Cu(111)/Si-terminated 3C-SiC(111) coincidence interface containing F, solute coverage 1 atom per 0.72 nm², 13:9 coincidence cell, 13.9° rotation, SiC strained -1.4% and -1.4%; r²SCAN (remark: not checked against measurements; an idealized interface, with no sites tried inside the SiC; the conductor would break within itself first); ΔE_seg (free surface) for a solute moving from a bulk Cu substitutional site onto the Cu fracture surface, negative if bound: -2.42 eV